Calculated properties

Q: What does r²SCAN+rVV10 with HSE06 band edges give for N substituting for Se (N_{Se}) in chalcopyrite AgGaSe₂ (space group I4̄2d, no. 122) (Δμ at the growth limit of lowest defect ΔH_f) (remark: further charges may be stable)?
A: The E_form at the VBM (q = +1) is 3.53 eV, the E_form at the VBM (q = 0) is 2.82 eV and the E_form at the VBM (q = -1) is 3.13 eV.

Q: What does DFT (r2SCAN) give for a random alloy of GdGa0.25Sc0.75O3 (space group Pnma)?
A: The average volume per atom is 12.2 A^3/atom.

Q: What does r²SCAN with HSE06 band edges give for Al substituting for Zr (Al_{Zr}) in CaGeO₅Zr (space group P1̄, no. 2) (1a (0, 0, 0)) (remark: further charges may be stable)?
A: The zero-phonon transition energy for electron capture by the q = 0 defect is 3.84 eV, the relaxation energy for electron capture in charge state 0 is 1.53 eV, the mean energy of the phonons coupled to electron capture by a center of charge 0 is 55 meV, the lower limit on the Huang–Rhys factor for electron capture by a center of charge 0 is 28.0, the classical barrier for nonradiative electron capture in the 0 charge state is 0.87 eV and the PL peak position for radiative electron capture by the 0 charge state is 2.31 eV.

Q: What does r²SCAN+rVV10 with HSE06 band edges give for P substituting for S (P_{S}) in GeS₂ (space group P4₂/nmc, no. 137) (Δμ at the growth limit of lowest defect ΔH_f)?
A: The defect formation energy E^f for a mid-gap Fermi level is 0.99 eV.